Computed values

We ran GGA-PBE on a neutral Al-on-Sc antisite defect (Al_Sc) (site 2 of 2) in YScAlN3 (C2/m) (36-atom cell, from the pure elements) and found that its E_form is 1.89 eV.

We ran PBE+D3(BJ) on Bi2Sb2SeTe5 (P2/m) and found that its average layer spacing d_avg is 10.04 angstrom.

We ran rev-vdW-DF2 on SnPtSe4 (P2_1/m) and found that its enthalpy of formation is -0.37 eV per atom.

We ran r²SCAN on InAlP2 (100) (Pmn2_1) (8.0 Å film) and found that its EA is 3.64 eV.

We ran GGA-PBEsol on BaSrPb6 (Fm-3m) (remark: doubtful: the cell and its end members may not have kept one structure) and found that its SrPb3–BaPb3 mixing energy (Pm-3m endmembers as reference) is 3.985 meV/atom.

We ran HSE06 on a neutral In-site vacancy (V_In) (site 1 of 4) in In2AlP2Sb (P3m1) (36-atom cell) and found that its theoretical energy gap between occupied and unoccupied states is 0.000 eV.

We ran revPBE on a neutral Hf-site vacancy (V_Hf) (14-fold site) in Hf3ZnN (Cmcm) (30-atom cell) and found that its N(E) within ~0.4 eV of E_F is 0.615 states/eV per atom.

When a freestanding sheet of 4H-gallium selenide (1 layer) is calculated with PBE+D4, the EA is 3.71 eV. In experiments on GaSe (phase not stated), the electron affinity is 3.35 eV.

We ran MS2 on a F-for-O substitution (F_O) in rutile-type rhodium dioxide (25% F) (remark: doubtful: the average over energy may be far from the value at the Fermi level itself, and can even change the other way) and found that its N(E) within ~0.4 eV of E_F is 0.437 states/eV per atom.

We ran GGA-PBE on a neutral N-site vacancy (V_N) (next to 6 Ti) in HfTi2N3 (P-3m1) (24-atom cell, from the pure elements) (remark: doubtful: it includes the strain energy of another functional's geometry) and found that its E_form is 2.63 eV.

We ran GGA-PBEsol on a Co-for-Al substitution (Co_Al) (next to 6 Al, 1 Cu and 4 Pt) in PtCuAl3 (P-3m1) (1 in 18) (remark: doubtful: it includes the strain energy of another functional's geometry) and found that its energy of substitution is 1.57 eV.

When a neutral Zn-on-Al antisite defect (Zn_Al) (next to 10 Al and 2 Zn) in Zn2Al5 (C2/m) (35-atom cell) is calculated with LDA, the N(E) within ~0.4 eV of E_F is 0.381 states/eV per atom.

We ran GGA-PBE on Ta3VZr4C4N4 (P3m1) (remark: doubtful) and found that its maximum spin magnetic moment on a single atom is 0.414 μ_B.

We ran r²SCAN on Co2NiSi6 (I4/mmm) and found that its N(E) within ~0.2 eV of E_F is 0.235 states/eV per atom.

We ran SevenNet-0 (machine-learned potential) on a S-for-O substitution (S_O) in α-silver gallium oxide (1 in 14) and found that its energy of substitution is 2.36 eV.

When orthorhombic silver aluminate (010) (3.4 Å film) is calculated with GGA-PBEsol, the EA is 4.52 eV.

We ran revPBE on an O-for-N substitution (O_N) in delta′-dititanium nitride (I4_1/amd) (1 in 10) and found that its N(E) within ~0.4 eV of E_F is 0.477 states/eV per atom.

When Be3Mn (111) (Pm-3m) (5.6 Å film) is calculated with r²SCAN, the N(E) within ~0.2 eV of E_F is 0.491 states/eV per atom, the spin polarization P close to the Fermi level is -31.06 % and the maximum spin magnetic moment on a single atom is 2.232 μ_B.

We ran SevenNet-0 (machine-learned potential) on Ba3ZnP2S (110) (P4/mmm) (6.6 Å film) and found that its surface formation energy is 0.27 J m-2.

When a Ga-for-Si substitution (Ga_Si) in malayaite (CaSnSiO5) (1 in 4) is calculated with GGA-PBEsol, the cell length a is 6.672 angstrom, the unit-cell parameter b is 8.959 angstrom, the unit cell dimension c is 7.301 angstrom, the average bond length at the dopant site (4 nearest neighbors) is 1.837 angstrom and the relative change in volume per atom is 2.180 %.

When the (001) surface of Pt (Fm-3m) (7.9 Å film) is calculated with GGA-PBE (remark: doubtful: it includes the strain energy of another functional's geometry), the surface formation energy is 1.94 J m-2. When Pt (Fm-3m) is measured, the mean surface energy is 2.28 J/m² (solid at melting point).

When In5P3Sb2 (11-20) (R3m) (8.7 Å film) is calculated with GGA-PBEsol, the theoretical electronic band gap is 1.00 eV.

When Fe4Ni3 (110) (C2/m) (7.9 Å film) is calculated with RPBE, the magnetic moment per atom is 1.84 μB/atom.

When rock-salt aluminum antimonide (Fm-3m) is calculated with GGA-PBEsol, the cell length a is 5.700 angstrom, the D_calc is 5.335 g cm⁻³, the mean nearest-neighbor separation is 2.850 angstrom and the average nearest-neighbor distance around Al (CN = 6) is 2.850 angstrom. Experimentally, AlSb (zincblende, F-43m) has a density of 4.25 g/cm³.